DFT (r2SCAN) run on V_O in a-In-Zn-O (In:Zn = 1:1), simulation cell of 162 atoms, sample ID 5 (remark: a learned potential made the glass; not checked against measurements; corrected for the glass's own relaxation) finished: long-range diffusion barrier relative to the most stable site, q = +2 = 1.10 eV
r2SCAN+rVV10 run on wurtzite-type GaN doped with magnesium on 4.17% of the cation sites and oxygen on 4.17% of the anion sites, fully relaxed, one Ga46Mg2N46O2 SQS, uniform switching through the layered hexagonal (P6_3/mmc) structure (remark: this method missed its lab check; real films switch at far lower fields) finished: ideal coercive field from the steepest point of the switching energy profile, forward = 39.2 MV/cm, theoretical intrinsic coercivity from the steepest slope of the polarization-reversal path, backward = 39.1 MV/cm
r2SCAN+rVV10 run on Hf(MeCp)2Me(OMe) adsorbed on β-Si3N4(0001) with 6.0 NH2 and 6.0 NH per nm², non-dissociative adsorption, θ = 0.67 nm⁻² (remark: not checked against measurements) finished: E_ads (negative for stable adsorption) = -0.83 eV
ωB97M-V//r2SCAN+rVV10 run on amorphous SiO2 surface with an OH density of 4.1 nm⁻², reaction O-H* + RuCp2 → O-Ru(C5H5)* + CpH (RuCp2 = bis(cyclopentadienyl)ruthenium) at a full inhibitor layer of (dimethylamino)trimethylsilane (bound by SiMe3(NMe2) + H* → SiC3H9* + C2H7N; 2.8 per nm²), cell footprint 1.45 nm² (remark: not checked against measurements; one patch of a glass that a learned potential made; the slab has a lower form) finished: transition-state energy relative to the separated reactants = 3.40 eV, transition-state energy relative to the adsorbed state = 4.04 eV, increase in TS energy caused by the inhibitor, relative to the uninhibited surface, each at its best site = 2.59 eV, energy change of reaction from isolated reactants to adsorbed products = 2.49 eV, reaction energy from the separated reactants to the separated products = 2.10 eV
hybrid DFT (HSE06) run on β-Ga2O3 (C2/m, no. 12), substitutional As impurity at the O site (As_O), 3-coordinate O site, mean O–Ga bond length 1.87 Å, spin-only moments 1 μB (charge +2) and 0 μB (charge +1), charge +2 in a higher-lying local minimum (remark: one charge is never the lowest (negative U); the carrier changes its orbital on the way; the host also self-traps holes; from an extrapolated curve; such barriers missed their lab check, and real ones can be far lower) finished: height of the crossing point above the initial-state minimum in the configuration coordinate diagram, hole capture at q = +1 = 0.01 eV
r2SCAN+rVV10 run on HfO2 (polar orthorhombic, Pca2_1) with Y on 6.25% of cation sites and O-site vacancies of which 1.56% of O sites are compensating and 1.56% uncompensated, 0 GPa, Hf30Y2O62 quasirandom supercell, single configuration finished: mean Bader net atomic charge on yttrium = 2.23 e, mean Bader net atomic charge on hafnium = 2.68 e, mean Bader net atomic charge on oxygen = -1.37 e
PBEsol on HSE06 geometries run on zinc blende SiGe, interstitial H complexed with a substitutional C impurity at the Si site (H_i–C_Si), an ordered alloy, charge 0, spin 1/2, about C3v symmetry, nucleus: Ge with 4 Si at 2.40 to 2.41 Å, 3.92 Å from the atom with the most spin, mean of 6 alike finished: local spin population from Voronoi analysis = 0.005 electrons
HSE06 on r2SCAN geometries run on reduced-density amorphous InGaZnO4 (ρ = 5.53 g cm⁻³), H atom (of a hydroxyl; nearest O at 1.019 and 1.60 Å; its O has Ga at 1.87 Å (which has 4 O), In at 2.24 Å (6 O)) at interstitial H (charge -1; as a hydroxyl; nearest metals Ga at 2.2 Å, Zn at 2.4 Å, In at 2.7 Å, Ga at 2.8 Å and Zn at 2.9 Å) (remark: such values missed their lab check, which had only other elements; a learned potential made the glass; metals trap two of the electrons, and in HSE06 such forms are almost never as stable as charge +1; includes a lasting rearrangement of the glass) finished: nuclear quadrupole coupling constant C_Q of ²H = 0.157 MHz, quadrupolar asymmetry parameter ηQ = 0.16
ωB97M-V//ωB97X-D3(BJ) run on gas-phase dissociation WCl5(NHMe) → WCl4(NHMe) + Cl (remark: not checked against measurements) finished: bond cleavage energy at 0 K = 1.81 eV
HSE06 ΔSCF on r2SCAN+rVV10 geometries run on 2×1-reconstructed Si(100) slab with both atoms of every dimer singly H-terminated, C atom (in CH3Zn; bonded to 3 H and Zn) of reacted ZnMe2 (split into CH3Zn (on Si) and CH3 (on Si)), θ = 0.85 nm⁻² (remark: its lab check passed, but had no case like this; other products may be lower; a charge-transfer final state, so the main line may lie higher) finished: C 1s binding energy (referenced to the vacuum level of the adsorbate-free surface, calibrated to one measured line) = 288.54 eV
rev-vdW-DF2 run on cyclo[C(CH3)CH2CH2CH2CH2] adsorbed on Rh(111) (remark: some starts fell apart, so it may be short-lived) finished: minimum bond length from adsorbed-species carbon to surface rhodium = 2.15 angstrom, longest carbon-carbon bond length in the adsorbate = 1.54 angstrom
r2SCAN+rVV10 run on Ca-Ge co-doped wurtzite GaN with 16.7% Ca and 16.7% Ge on the cation sites, 0 GPa, Ga32Ca8Ge8N48 quasirandom supercell, single configuration finished: mean Bader net atomic charge on gallium = 1.64 e, mean Bader net atomic charge on calcium = 1.45 e, mean Bader net atomic charge on germanium = 2.03 e, mean Bader net atomic charge on nitrogen = -1.68 e
scalar-relativistic CCSD(T) run on isolated neutral C–Bi atom pair, energies in the center-of-mass system, classical scattering by the repulsive branch of the lowest state identified (remark: not checked against measurements) finished: diffusion cross section at 100 eV = 3.14 Å², diffusion cross section at 300 eV = 1.83 Å², diffusion cross section at 1000 eV = 0.902 Å², diffusion cross section at 3000 eV = 0.415 Å²
r2SCAN+rVV10 run on R-type MoS2 homobilayer with AbA BcB stacking, 4 GPa pressure applied perpendicular to the layers, first letter is the lowest site, anion sites in capitals (remark: not checked against measurements) finished: calculated band gap = 0.96 eV
ωB97M-V/SMD//B3LYP-D4 run on two-HF pathway for Si–O cleavage in the Si(OSiH3)(OH)2-OSiH3 model of SiO2 in aqueous solution, 3 more waters included explicitly, 1 mol dm⁻³ etchant with its components already associated, proceeds associatively (remark: this method missed its lab check) finished: G(reactant complex) − G(separated reactants) at 25 °C = 31.1 kJ mol⁻¹, relative Gibbs energy of TS1 (Si-F bond forming and H transfer, 25 °C, separated reactants taken as zero) = 60.6 kJ mol⁻¹, Gibbs free energy of the first intermediate (adduct) relative to the separated reactants at 25 °C = 45.8 kJ mol⁻¹, Gibbs free energy of the second intermediate (adduct) relative to the separated reactants at 25 °C = 42.8 kJ mol⁻¹, free energy at 25 °C of the third activated complex (cleavage of the Si-O bond) with the separated reactants taken as zero = 44.0 kJ mol⁻¹, Gibbs free energy of the product complex relative to the separated reactants at 25 °C = 18.6 kJ mol⁻¹
r2SCAN ΔSCF on r2SCAN+rVV10 geometries run on RuAl(110) (clean surface), Si atom (in Cl2Si; bonded to 2 Cl, and to 2 Ru of the surface) of reacted Si2Cl6 (split into Cl3Si2 (on Ru) and 3 × Cl (on Al and Ru)), θ = 1.00 nm⁻² (remark: not checked against measurements; other products may be lower) finished: EB(Si 2p3/2) + Φ(adsorbate-free surface) − EB(Si 2p3/2, Si bonded to 3 Cl and Si in Si2Cl6 gas) = -3.76 eV, Si 2p3/2 BE shift due to initial-state effects (reference: Si attached to 3 Cl and one other Si in an isolated Si2Cl6 molecule, after addition of the work function of the surface without adsorbate) = -1.16 eV, core-hole relaxation part of the work-function-corrected ΔEB(Si 2p3/2) w.r.t. Si attached to 3 Cl and Si in gas-phase Si2Cl6 (adsorbate-free surface's φ added) = -2.60 eV
rev-vdW-DF2 run on conversion of hexafluoroacetylacetonate and N2H4 to hexafluoroacetylacetone (enol) and NH2NH on iridium (211) (all species adsorbed), Hhfac: hexafluoroacetylacetone (enol), hfac: hexafluoroacetylacetonate (remark: not checked against measurements) finished: reaction energy at infinite separation of the adsorbed species = -0.12 eV
r2SCAN+rVV10//rev-vdW-DF2 run on TaI5* + AlH2* → TaI4* + AlH2I* step on the (110) surface of Al3Ta with Al termination (remark: this method puts whole depositions too far uphill) finished: reaction energy at infinite separation of the adsorbed species = -1.74 eV
PBE0-D3(BJ) run on the gas-phase reaction Zr(OtBu)4 + H2O → Zr(OH)(OtBu)3 + tBuOH finished: modulus of the imaginary harmonic frequency of the transition structure = 785 cm^-1, RTS(O-H) for bond breaking = 1.186 angstrom, RTS(Zr-O) for bond breaking = 2.175 angstrom, d(O-H) of the forming bond in the transition state = 1.214 angstrom, d(Zr-O) of the forming bond in the transition state = 2.243 angstrom
r2SCAN+rVV10 run on ZB GaN containing 20.8% boron (cation basis), 0 GPa, Ga38B10N48 quasirandom supercell, single configuration finished: effective CN of Ga = 4.0, mean bond length of gallium atoms = 1.929 angstrom, effective CN of B = 3.8, mean bond length of boron atoms = 1.628 angstrom, effective CN of N = 3.3, mean bond length of nitrogen atoms = 1.809 angstrom
transition-state theory on HSE06-D3(BJ)//r2SCAN+rVV10 run on hydroxyl-covered wurtzite ZnO(0001) (bridging OH coverage 5.6 nm⁻²), reaction SiMe3(NMe2) → SiMe3* + NMe2* (SiMe3(NMe2) = (dimethylamino)trimethylsilane), lateral cell area 1.08 nm², under 10 Pa of gas (remark: r2SCAN+rVV10 missed its lab check on sticking probabilities; other bonds change too; the polar slab has an unscreened field; the saddle may be that of another motion) finished: log10 of the backward rate constant (s⁻¹) at 250 °C = -3.2
r2SCAN ΔSCF on r2SCAN+rVV10 geometries run on H_fcc/Ru(0001) at θ_H = 1, C atom (in C8H25N4Ti, which has no bond to the surface; bonded to 3 H and N; one of 8 alike) of reacted Ti(NMe2)4 (turned into C8H25N4Ti (with H from the slab, with no bond to the surface)), θ = 0.99 nm⁻² (remark: its lab check passed, but had no case like this; other products may be lower; the hole is probably overscreened in this small cell; a charge-transfer final state, so the main line may lie higher) finished: C 1s core-level binding energy relative to EF (calibrated against one experimental peak) = 286.85 eV
DFT (r2SCAN) run on MgO (Fm-3m, no. 225), vacant Mg site (Va_Mg), global-minimum configuration found for each charge state (remark: not checked against measurements) finished: defect relaxation volume in charge state -2 at EF = E_VBM = 4.2 Å³, Ω_rel for q = -2 with EF at the conduction-band minimum = -15.4 Å³, dΔE_f/dε for (001) in-plane biaxial strain (positive in tension), q = -2, εF = 0 at the VBM = -61 meV/%, ∂E_form/∂ε for [110] uniaxial loading with free lateral relaxation, tensile strain positive, charge -2, Fermi energy at the VBM = -29 meV/%
DFT (PBEsol) run on hydroxylated α-Al2O3(0001) (15.3 bridging OH/nm²), band of the bend of OH bonded to two Al (the 2nd highest in wavenumber of 4 such; 2 modes per cell) at the reacting site before the step O-H* + SiMe3Cl → O-SiMe3* + HCl, cell covering 1.4 square nanometres (remark: not checked against measurements) finished: out-of-plane IR intensity per cell = 10 km/mol